Computed values

[ωB97X-D3(BJ)] the gas-phase protolysis TaH3Cp2 + CH3OH → TaH2(CH3O)Cp2 + H2: reaction entropy at 298 K and 1 bar = -37.5 J/(mol K), zero-point contribution to the reaction enthalpy = -17.6 kJ/mol
[ωB97X-D3(BJ)] gas-phase reaction TaBr5 + PH3 → Ta(PH2)Br4 + HBr: reaction entropy at 298 K and 1 bar = 6.0 J/(mol K), zero-point contribution to the reaction enthalpy = -1.3 kJ/mol